Computed values

Cs2KCu2F7 (space group I4/mmm); DFT-HSE06; sizes of the largest moments within atomic spheres (Cu): 0.83 μB
BaOs$_2$O$_8$ (space group C2/m, #12); DFT-HSE06; sizes of the largest moments within atomic spheres (Os): 0.30 μB; sizes of the largest moments within atomic spheres (O): 0.10 μB